Calculated properties

According to ωB97X-D3(BJ), the prereaction complex for gas-phase formation of WO(HCOO)F3 and HF from WOF4 and HCOOH by protonolysis (S = 0) has an entropy at 298 K and 1 bar relative to the separated reactants of -159.9 J/(mol K) and a total Hirshfeld charge on the first reactant's atoms of -0.16 e.
At the ωB97X-D3(BJ) level, the reactant complex of the gas-phase ligand exchange MoO2Br2 + Al(N(CH3)2)3 → MoO2(N(CH3)2)Br + Al(N(CH3)2)2Br (singlet) shows an entropy at 298 K and 1 bar relative to the separated reactants of -197.8 J/(mol K), a O-Al distance (additional bond between the two reactants) of 1.86 Å, a O-Al Mayer bond order (additional bond between the two reactants) of 0.64 and a total Hirshfeld charge on the first reactant's atoms of -0.07 e.
At the ωB97X-D3(BJ) level, the reactant complex of the gas-phase ligand exchange Cu(iPr-amd) + BH3 → CuH + BH2N(C(CH3)(NCH(CH3)2))(CH(CH3)2) (singlet; iPr-amd: N,N'-diisopropylacetamidinate) shows an entropy at 298 K and 1 bar relative to the separated reactants of -142.8 J/(mol K), a Cu-B distance (additional bond between the two reactants) of 1.96 Å, a Cu-B Mayer bond order (additional bond between the two reactants) of 0.66 and a total Hirshfeld charge on the first reactant's atoms of 0.20 e.
At the ωB97X-D3(BJ) level, an intermediate of the gas-phase ligand exchange Pt(acac)2 + SiH2Cl2 → Pt(acac)Cl + SiH2ClOC(CH3)(CHC(CH3)(O)) (singlet, with both the old and the new bonds; acac: acetylacetonate) shows an entropy at 298 K and 1 bar relative to the separated reactants of -173.1 J/(mol K) and a total Hirshfeld charge on the first reactant's atoms of 0.29 e.
According to ωB97X-D3(BJ), the reactant complex of the gas-phase reaction Hf(CH3)2Cp2 + SiF(OH)(OSiH3)2 → Hf(OSiF(OSiH3)2)(CH3)2Cp + CpH (singlet; second reactant: a molecular model of a silanol beside a fluoride; surface modeled: silica) has an entropy at 298 K and 1 bar relative to the separated reactants of -196.9 J/(mol K) and a total Hirshfeld charge on the first reactant's atoms of 0.05 e.
At the ωB97X-D3(BJ) level, the product complex of the gas-phase protolysis CoCp(CO)2 + HI → CoI(CO)2 + CpH (S = 0) shows an entropy at 298 K and 1 bar relative to the separated reactants of -162.1 J/(mol K) and a total Hirshfeld charge on the first reactant's atoms of 0.23 e.
At the ωB97X-D3(BJ) level, the gas-phase Ga(CH3)3···AlI3 adduct formed prior to ligand exchange to Ga(CH3)2I and Al(CH3)I2 (S = 0) shows an entropy at 298 K and 1 bar relative to the separated reactants of -148.4 J/(mol K) and a total Hirshfeld charge on the first reactant's atoms of 0.30 e.
At the ωB97X-D3(BJ) level, the product complex of the gas-phase silylation Pt(acac)2 + SiH4 → Pt(SiH3)(acac) + Hacac (singlet; Hacac: acetylacetone (enol), acac: acetylacetonate) shows an entropy at 298 K and 1 bar relative to the separated reactants of -115.1 J/(mol K), a Pt-H distance (additional bond between the two reactants) of 2.03 Å, a Pt-H Mayer bond order (additional bond between the two reactants) of 0.30 and a total Hirshfeld charge on the first reactant's atoms of 0.09 e.
At the ωB97X-D3(BJ) level, the reactant complex of the gas-phase addition WOF4 + N2H4 → W(NH2NH)(OH)F4 (singlet) shows an entropy at 298 K and 1 bar relative to the separated reactants of -152.0 J/(mol K) and a total Hirshfeld charge on the first reactant's atoms of -0.33 e.
At the ωB97X-D3(BJ) level, the product complex of the gas-phase protolysis Cu(hfac)(vtms) + HCl → Cu(vtms)Cl + Hhfac (singlet; Hhfac: hexafluoroacetylacetone (enol), hfac: hexafluoroacetylacetonate, vtms: vinyltrimethylsilane, SiC5H12) shows an entropy at 298 K and 1 bar relative to the separated reactants of -134.5 J/(mol K) and a total Hirshfeld charge on the first reactant's atoms of 0.24 e.
According to ωB97X-D3(BJ), the product complex of the gas-phase reaction Si(CH3)3(OCH3) + Si(OH)(OSiH3)3 → Si(CH3)3(OSi(OSiH3)3) + CH3OH (singlet; second reactant: a molecular model of a lone silanol; surface modeled: silica) has an entropy at 298 K and 1 bar relative to the separated reactants of -204.3 J/(mol K) and a total Hirshfeld charge on the first reactant's atoms of 0.18 e.
According to ωB97X-D3(BJ), the reactant complex (RC) for the abstraction WCl6(g) + SiCl3(g) → WCl5(g) + SiCl4(g) (spin multiplicity 2) has an entropy at 298 K and 1 bar relative to the separated reactants of -130.0 J/(mol K), a total Hirshfeld charge on the first reactant's atoms of 0.01 e and a net spin population on the first reactant's atoms of 0.00.
According to ωB97X-D3(BJ), the reactant complex of the gas-phase abstraction Ir(EtCp)(cod) + H → Ir(cyclo[C(CHCH3)CHCHCHCH])(cod) + H2 (doublet; cod: 1,5-cyclooctadiene) has an entropy at 298 K and 1 bar relative to the separated reactants of -66.9 J/(mol K), a total Hirshfeld charge on the first reactant's atoms of -0.02 e and a net spin population on the first reactant's atoms of 0.03.
According to ωB97X-D3(BJ), the post-reaction complex for the gas-phase silyl transfer SnCl2 + SiH4 → Sn(SiH3)Cl + HCl (S = 0) has an entropy at 298 K and 1 bar relative to the separated reactants of -105.5 J/(mol K) and a total Hirshfeld charge on the first reactant's atoms of -0.01 e.
According to ωB97X-D3(BJ), the reactant complex of the gas-phase ligand exchange Al(CH3CH(CH3)O)(CH3)2 + SiH3N(CH3)2 → Al(N(CH3)2)(CH3)2 + SiH3OCH(CH3)2 (singlet) has an entropy at 298 K and 1 bar relative to the separated reactants of -222.3 J/(mol K) and a total Hirshfeld charge on the first reactant's atoms of -0.06 e.
According to ωB97X-D3(BJ), the product complex of the gas-phase silylation Nb((CH3)3CN)(N(CH3)2)3 + SiH4 → Nb((CH3)3CN)(N(CH3)2)2(SiH3) + HN(CH3)2 (singlet) has an entropy at 298 K and 1 bar relative to the separated reactants of -143.1 J/(mol K) and a total Hirshfeld charge on the first reactant's atoms of 0.16 e.
At the ωB97X-D3(BJ) level, the reactant complex of the gas-phase ligand exchange CuCl + Si2H6 → CuH + SiH3SiH2Cl (singlet) shows an entropy at 298 K and 1 bar relative to the separated reactants of -131.6 J/(mol K), a Cu-Si distance (additional bond between the two reactants) of 2.39 Å, a Cu-Si Mayer bond order (additional bond between the two reactants) of 0.49 and a total Hirshfeld charge on the first reactant's atoms of -0.08 e.
According to ωB97X-D3(BJ), an intermediate species in the vapor-phase ligand exchange of Ni(CH2CHCH2)2 with SiH2Cl2 producing Ni(CH2CHCH2)Cl and SiH2ClCH2CHCH2 (singlet, whose only reacting bonds are the old Ni-C and the new Ni-Cl and the new Si-C, off the path) has an entropy at 298 K and 1 bar relative to the separated reactants of -164.5 J/(mol K), a Ni-Si distance (additional bond between the two reactants) of 2.25 Å, a Ni-Si Mayer bond order (additional bond between the two reactants) of 0.56 and a total Hirshfeld charge on the first reactant's atoms of 0.30 e.
At the ωB97X-D3(BJ) level, the pre-reactive complex in the gas-phase reaction of MoO2Br2 with Si(NH2)3 to give MoO2Br and SiBr(NH2)3 (doublet; second reactant: a molecular model of a K centre, which is a threefold Si with an unpaired electron; surface modeled: silicon nitride) shows an entropy at 298 K and 1 bar relative to the separated reactants of -202.9 J/(mol K), a Mo-N distance (additional bond between the two reactants) of 2.43 Å, a Mo-N Mayer bond order (additional bond between the two reactants) of 0.32, a total Hirshfeld charge on the first reactant's atoms of -0.26 e and a net spin population on the first reactant's atoms of 0.07.
At the ωB97X-D3(BJ) level, the reactant complex of the gas-phase reaction Hf(CH3O)3Cp + Si(OH)2(OSiH3)2 → Hf(OSi(OH)(OSiH3)2)(CH3O)3 + CpH (singlet; second reactant: a molecular model of a geminal silanol; surface modeled: silica) shows an entropy at 298 K and 1 bar relative to the separated reactants of -241.2 J/(mol K) and a total Hirshfeld charge on the first reactant's atoms of 0.00 e.
At the ωB97X-D3(BJ) level, the reactant complex of the gas-phase reaction Ru(cyclo[CHCHCHCHN])(EtCp) + Si(OH)4 → Ru(OSi(OH)3)(EtCp) + cyclo[CHCHCHCHNH] (singlet; second reactant: a molecular model of a silanol, in a model with no Si-H; surface modeled: silica) shows an entropy at 298 K and 1 bar relative to the separated reactants of -176.3 J/(mol K) and a total Hirshfeld charge on the first reactant's atoms of 0.11 e.
According to ωB97X-D3(BJ), the reactant complex of the gas-phase reaction Al(CH3CH(CH3)O)(CH3)2 + HOSiH2OSiH2OH → Al(OSiH2OSiH2OH)(CH3)2 + CH3CH(CH3)OH (singlet; path: proton relay through the neighboring OH; second reactant: a molecular model of a pair of neighbouring silanols; surface modeled: silica) has an entropy at 298 K and 1 bar relative to the separated reactants of -222.1 J/(mol K) and a total Hirshfeld charge on the first reactant's atoms of -0.12 e.
At the ωB97X-D3(BJ) level, the reactant complex of the gas-phase protolysis Co(tmeda)Cl2 + N2H4 → Co(NH2NH)(tmeda)Cl + HCl (quartet; tmeda: tetramethylethylenediamine) shows an entropy at 298 K and 1 bar relative to the separated reactants of -171.7 J/(mol K), a total Hirshfeld charge on the first reactant's atoms of -0.16 e and a net spin population on the first reactant's atoms of 2.94.
At the ωB97X-D3(BJ) level, an intermediate of the gas-phase ligand exchange AlH(CH3)2 + AlCl3 → AlH(CH3)Cl + Al(CH3)Cl2 (singlet, with both the old and the new bonds) shows an entropy at 298 K and 1 bar relative to the separated reactants of -178.6 J/(mol K), a Al-Al distance (additional bond between the two reactants) of 2.76 Å, a Al-Al Mayer bond order (additional bond between the two reactants) of 0.16 and a total Hirshfeld charge on the first reactant's atoms of 0.09 e.
According to ωB97X-D3(BJ), an intermediate of the gas-phase oxidative addition RhCl(PF3) + SiH2Cl2 → Rh(SiH2Cl)Cl2(PF3) (triplet, with both the old and the new bonds, off the path) has an entropy at 298 K and 1 bar relative to the separated reactants of -154.9 J/(mol K), a Rh-H distance (additional bond between the two reactants) of 1.81 Å, a Rh-H Mayer bond order (additional bond between the two reactants) of 0.30, a total Hirshfeld charge on the first reactant's atoms of -0.09 e and a net spin population on the first reactant's atoms of 1.80.
According to ωB97X-D3(BJ), the pre-reactive complex in the gas-phase reaction of MoOCl4 with SiH(OSiH3)3 to give MoH(O)Cl3 and SiCl(OSiH3)3 (singlet; second reactant: a molecular model of a hydride; surface modeled: silica) has an entropy at 298 K and 1 bar relative to the separated reactants of -191.0 J/(mol K), a Mo-O distance (additional bond between the two reactants) of 2.49 Å, a Mo-O Mayer bond order (additional bond between the two reactants) of 0.17 and a total Hirshfeld charge on the first reactant's atoms of 0.07 e.
At the ωB97X-D3(BJ) level, the product complex (PC) for the ligand exchange PtCl2(CO)2(g) + Zn(C2H5)2(g) → Pt(C2H5)Cl(CO)2(g) + Zn(C2H5)Cl(g) (S = 0) shows an entropy at 298 K and 1 bar relative to the separated reactants of -174.8 J/(mol K), a Cl-Zn distance (additional bond between the two reactants) of 2.52 Å, a Cl-Zn Mayer bond order (additional bond between the two reactants) of 0.34 and a total Hirshfeld charge on the first reactant's atoms of -0.07 e.
At the ωB97X-D3(BJ) level, the reactant complex of the gas-phase reaction Al(CH3CH(CH3)O)(CH3)2 + cyclo[NHSiH2NHSiH2] → Al(cyclo[NSiH2NHSiH2])(CH3)2 + CH3CH(CH3)OH (singlet; second reactant: a molecular model of a silazane ring of two Si; surface modeled: silicon nitride) (remark: a structure keeps a stray imaginary mode) shows an entropy at 298 K and 1 bar relative to the separated reactants of -196.9 J/(mol K).
According to ωB97X-D3(BJ), the product complex of the gas-phase reaction Zr(N(CH3)2)4 + SiH3NHSiH3 → Zr(N(SiH3)2)(N(CH3)2)3 + HN(CH3)2 (singlet; second reactant: a molecular model of an imide bridge; surface modeled: silicon nitride) has an entropy at 298 K and 1 bar relative to the separated reactants of -215.1 J/(mol K), a Zr-Si distance (additional bond between the two reactants) of 3.13 Å, a Zr-Si Mayer bond order (additional bond between the two reactants) of 0.13 and a total Hirshfeld charge on the first reactant's atoms of 0.23 e.
According to ωB97X-D3(BJ), the reactant complex of the gas-phase reaction MoO2Br2 + Si(OH)2(OSiH3)2 → MoO2(OSi(OH)(OSiH3)2)Br + HBr (singlet; second reactant: a molecular model of a geminal silanol; surface modeled: silica) has an entropy at 298 K and 1 bar relative to the separated reactants of -195.1 J/(mol K) and a total Hirshfeld charge on the first reactant's atoms of -0.04 e.
According to ωB97X-D3(BJ), the gas-phase TaCl5···AlH(CH3)2 adduct formed prior to ligand exchange to TaHCl4 and Al(CH3)2Cl (S = 0) has an entropy at 298 K and 1 bar relative to the separated reactants of -185.2 J/(mol K), a Ta-C distance (additional bond between the two reactants) of 2.36 Å, a Ta-C Mayer bond order (additional bond between the two reactants) of 0.66 and a total Hirshfeld charge on the first reactant's atoms of 0.02 e.
At the ωB97X-D3(BJ) level, the precursor complex for the gas-phase BBr3 + SiH2 → BBr2SiH2Br insertion (S = 0) shows an entropy at 298 K and 1 bar relative to the separated reactants of -145.0 J/(mol K), a B-H distance (additional bond between the two reactants) of 1.30 Å, a B-H Mayer bond order (additional bond between the two reactants) of 0.53 and a total Hirshfeld charge on the first reactant's atoms of -0.08 e.